compound; space group; system; method; remark; result
InAl5P4Sb2; P3m1; neutral Al-on-Sb antisite (next to 1 Al and 3 In), 48-atom cell; DFT-PBEsol; -; density of states within about 0.4 eV of the Fermi energy 0.085 states/eV per atom
Zr2PdAl; -; (110)-oriented slab, thickness: approx. 11 Å; hybrid DFT (HSE06); -; density of states within about 0.2 eV of the Fermi energy 0.469 states/eV per atom
AsSe2; C2/m; sheet, 2 layers; HSE06+D3; -; "average distance from each atom to its closest neighbor 2.358 angstrom; thickness excluding van der Waals radii 8.514 angstrom; average interlayer spacing 5.462 angstrom"
hexagonal PtAu; P6_3/mmc, hexagonal; neutral gold on the platinum site, 48-atom simulation cell, Pt-rich chemical potentials; DFT (r2SCAN); -; defect formation energy -0.09 eV
monoclinic Sb2TeSe4; C2/m, monoclinic; -; r2SCAN+D3(BJ); doubtful: the cell and its end members may not have kept one structure; mixing enthalpy with respect to C2/m Sb2Te5 and C2/m Sb2Se5 -53.33 meV per atom
hexagonal Mg6ZnIn2 (10-10); P-62m, hexagonal; 14.0 Å thick layer; mBEEF; -; electron work function 4.03 eV
Hf3TaSe8; P-3m1; -; r2SCAN+D3(BJ); -; "lattice parameter along the a axis 3.687 angstrom; lattice parameter c 24.85 angstrom"
monoclinic Ba8ZnGa2 (1 1 0); C2/m, monoclinic; 11.0 Å thick layer; DFT (r2SCAN); -; calculated energy gap 0.00 eV
orthorhombic NaCa3Bi2H; Immm, orthorhombic; -; DFT (r2SCAN); -; reciprocal of the direction-averaged inverse hole effective mass 0.387 m₀
TiCo2Si; -; (110)-oriented slab, ~8 Å thick, outermost Co replaced by Fe; DFT-PBEsol; -; electron work function 4.42 eV
trigonal BaGaSnH (11-20); P3m1, trigonal; 9.0 Å thick layer; DFT-PBEsol; -; calculated energy gap 0.36 eV
Na2YAgI6; R3; neutral I vacancy (4-fold site), 30-atom cell; vdW-DF2; -; "total magnetic moment per cell 1 μ_B; largest single-site spin moment (m_max) 0.205 μ_B"
monoclinic NiPt7Al4; Pm, monoclinic; -; EAM (force field); doubtful: it relaxed to a cell whose proportions differ from the given one's by over 8%; "polycrystalline shear modulus in the Voigt-Reuss-Hill approximation 59.85 GPa; E_Hill 164.4 GPa; maximum zone-centre phonon frequency ω_max of the modelled cell 303.3 cm⁻¹; mixing enthalpy with respect to Pnma Pt2Al and Pnma Ni2Al -26.06 meV per atom; Hill-averaged Poisson ratio 0.373; longitudinal wave speed c_L in a polycrystal 4.530 km/s"
tetragonal ordered ScTiSi0.75Ge0.25; I4mm, tetragonal; -; DFT (r2SCAN); -; heat of formation -0.76 eV per atom
HfZrS4; -; neutral S vacancy (next to 1 Hf and 2 Zr) in a sheet, 24-atom cell, from the pure elements; PET-OMat-S (machine-learned potential); -; defect formation energy 2.83 eV
IrRhGe4; Fddd; In substituting for Ge, 1 in 16; DFT (r2SCAN); -; density of states within about 0.4 eV of the Fermi energy 0.402 states/eV per atom
monoclinic CsMgKTe2; C2/m, monoclinic; -; PET-OMAD-S (machine-learned potential); -; elastic-constant Debye temperature T_D 121.0 K
Nb4VIr5; P4/mmm; (110) surface, 6.0 Å film; SevenNet-0 (machine-learned potential); -; surface energy σ 1.97 J m-2
rhombohedral Ta3C2; R-3c, rhombohedral; -; DFT (LDA); -; density of states within about 0.2 eV of the Fermi energy 0.480 states/eV per atom
ScAlGe; C2/m; (100) surface, 16.4 Å film; DFT (r2SCAN); -; "average distance from each atom to its closest neighbor 2.649 angstrom; vertical distance between the film's topmost and bottommost nuclei 14.89 angstrom; closest atom–atom distance 2.556 angstrom"
monoclinic TiVO4; P2_1/m, monoclinic; -; TASK; -; largest single-site spin moment (m_max) 1.099 μ_B
cubic LaNiBi (1 1 0); F-43m, cubic; 4.7 Å thick layer; PET-OMat-S (machine-learned potential); -; surface energy σ 0.73 J m-2
orthorhombic Cs3TaS2Se2; Fmm2, orthorhombic; -; DFT (r2SCAN); -; B_0 15 GPa
hexagonal ZnMoN2; P6_3/mmc, hexagonal; -; HISS; -; "calculated direct band gap 2.698 eV; reciprocal of the direction-averaged inverse hole effective mass 0.697 m₀"
tetragonal MnFeSi2; P4/mmm, tetragonal; cobalt replacing iron, on 1 of 8 sublattice sites; DFT (r2SCAN); -; substitution energy E_sub -0.57 eV
Na2TiO3; -; (001)-oriented slab, thickness: approx. 8 Å; hybrid DFT (HSE06); -; calculated direct band gap 4.865 eV
tetragonal HfFe4Ge2 (1 0 0); P4_2/mnm, tetragonal; 6.9 Å thick layer; hybrid DFT (HSE06); -; net magnetic moment μ 1.60 μB per atom
orthorhombic VRh (1 0 0); Cmmm, orthorhombic; 8.6 Å thick layer; hybrid DFT (HSE06); -; electron work function 4.58 eV
orthorhombic Mo3Rh5; Amm2, orthorhombic; neutral rhodium on the molybdenum site (site 3 of 3), 32 atoms/cell; r2SCAN+rVV10; -; density of states within about 0.4 eV of the Fermi energy 0.769 states/eV per atom
Ca8PtIn2; C2/m; -; DFT (r2SCAN); -; closest atom–atom distance 2.929 angstrom
monoclinic ordered Si3.5Ge2.5C; C2, monoclinic; tin replacing silicon (site 4 of 4), on 1 of 21 sublattice sites; r2SCAN+SOC; -; "calculated maximum gap around the Fermi energy 0.674 eV; calculated occupied-unoccupied gap 0.674 eV"
tetragonal Ba2MgF6; I4/mmm, tetragonal; -; DFT-PBEsol; -; volume per atom 14.7 A^3/atom